Simulation summary

- amorphous InGaZnO4 generated with a cooling rate of 270 K/ps, O atom (bonded to 3 In and 1 Zn; 3.43 Å from the defect) at an O vacancy with one H 4.6 Å away (charge +1; as H on metal; the missing O was bonded to 1 In and 3 Zn; the metals nearest to the vacant site are Zn at 1.9 Å, Zn at 2.3 Å, In at 2.6 Å, Zn at 2.9 Å and Ga at 3.2 Å): HSE06 on r²SCAN geometries (remark: such values missed their lab check; a learned potential made the glass; includes a lasting rearrangement of the glass) ¹⁷O QCC (C_Q) 3.23 MHz
- a-GaZnO (Ga:Zn = 1:1), O atom (bonded to 2 Ga and 1 Zn; 3.37 Å from the defect) at an O vacancy holding one H (charge +1; as H on metal; the missing O was bonded to 1 Ga and 3 Zn; nearest metals Zn at 1.9 Å, Zn at 1.9 Å, Ga at 2.0 Å, Zn at 2.4 Å and Zn at 3.7 Å): DFT (r2SCAN) (remark: such values missed their lab check; a learned potential made the glass) ¹⁷O QCC (C_Q) 4.89 MHz, ηQ 0.53
- amorphous In-Ga oxide (In:Ga = 2:1), O atom (bonded to 2 In and 2 Ga; 2.64 Å from the defect) at an O vacancy holding one H (charge +1; as H on metal; the missing O was bonded to 2 In and 2 Ga; nearest metals Ga at 2.0 Å, In at 2.0 Å, In at 2.2 Å, Ga at 2.5 Å and Ga at 3.7 Å): DFT (r2SCAN) (remark: such values missed their lab check; a learned potential made the glass) ¹⁷O QCC (C_Q) -2.39 MHz, ηQ 0.85
- amorphous InGaZnO_x (In/Ga/Zn molar ratio 1/4/1), O atom (bonded to 3 Ga and 1 Zn at 1.85 to 2.07 Å), pristine, quenched model 7: HSE06 on r²SCAN geometries (remark: such values missed their lab check; a learned potential made the glass) ¹⁷O QCC (C_Q) -2.44 MHz
- amorphous InGaZnO_x (In/Ga/Zn molar ratio 5/1/6), O atom (bonded to 1 In and 3 Zn at 1.93 to 2.20 Å), pristine, quenched model 7: HSE06 on r²SCAN geometries (remark: such values missed their lab check; a learned potential made the glass) ¹⁷O QCC (C_Q) 2.45 MHz
- a-InZnO (In:Zn = 1:5), O atom (bonded to 3 In and 1 Zn; to 2 In and 2 Zn without the defect; 3.80 Å from the defect) at interstitial H (charge -1; as a hydroxyl; nearest metals Zn at 2.3 Å, Zn at 2.3 Å, Zn at 2.6 Å, In at 2.6 Å and In at 2.6 Å): HSE06 on r²SCAN geometries (remark: such values missed their lab check; a learned potential made the glass; metals trap two of the electrons, and in HSE06 such forms are almost never as stable as charge +1) ¹⁷O QCC (C_Q) 1.84 MHz
- a-GaZnO (Ga:Zn = 1:2), O atom (bonded to 1 Ga and 2 Zn; 2.90 Å from the defect) at interstitial H (charge +1; as a hydroxyl; nearest metals Zn at 2.2 Å, Ga at 2.5 Å, Zn at 2.5 Å, Zn at 2.9 Å and Ga at 3.0 Å): LAK on r²SCAN geometries (remark: such values missed their lab check; a learned potential made the glass) ¹⁷O QCC (C_Q) 4.14 MHz
- amorphous InGaZnO_x (In/Ga/Zn molar ratio 2/3/1), O atom (of a hydroxyl; neighbours Ga at 1.93 Å (which has 4 O), Ga at 2.17 Å (5 O); H at 0.971 Å; 0.97 Å from the defect) at interstitial H (charge +1; as a hydroxyl; nearest metals Ga at 2.4 Å, Ga at 2.7 Å, Ga at 2.7 Å, Ga at 3.4 Å and In at 3.5 Å): HSE06 on r²SCAN geometries (remark: such values missed their lab check; a learned potential made the glass) ¹⁷O QCC (C_Q) -5.78 MHz, ηQ 0.58
- amorphous InGaZnO_x (In/Ga/Zn molar ratio 3/1/1), O atom (bonded to 2 In and 2 Zn at 2.00 to 2.12 Å), pristine, quenched model 7: DFT (r2SCAN) (remark: such values missed their lab check; a learned potential made the glass) ¹⁷O QCC (C_Q) 2.11 MHz, ηQ 0.05
- amorphous In-Ga-Zn oxide (In:Ga:Zn = 3:2:1), O atom (bonded to 1 In, 1 Ga and 1 Zn; 2.61 Å from the defect) at an O vacancy (charge +2; the missing O was bonded to 1 In, 2 Ga and 1 Zn; nearest metals In at 2.3 Å, Zn at 2.4 Å, Ga at 2.6 Å, Ga at 2.7 Å and Ga at 3.1 Å): DFT (r2SCAN) (remark: such values missed their lab check; a learned potential made the glass) ¹⁷O QCC (C_Q) 2.74 MHz, ηQ 0.27
- amorphous InGaZnO_x (In/Ga/Zn molar ratio 2/1/3), O atom (bonded to 1 Ga and 3 Zn; 3.39 Å from the defect) at an O vacancy (charge +2; the missing O was bonded to 2 In and 1 Zn; nearest metals In at 2.3 Å, In at 2.5 Å, Zn at 2.8 Å, Ga at 2.9 Å and Ga at 3.0 Å): HSE06 on r²SCAN geometries (remark: such values missed their lab check; a learned potential made the glass) ¹⁷O QCC (C_Q) -3.16 MHz
- amorphous In-Zn oxide (In:Zn = 5:1), O atom (bonded to 3 In and 1 Zn; 2.69 Å from the defect) at two interstitial H from a split H2 (charge 0; as one H on metal and a hydroxyl; the metals nearest to either H are In at 1.8 Å, Zn at 2.3 Å, Zn at 2.4 Å, In at 2.8 Å and In at 2.8 Å): DFT (r2SCAN) (remark: such values missed their lab check; a learned potential made the glass; the sign means little, as η is near 1) ¹⁷O QCC (C_Q) -2.49 MHz, ηQ 0.91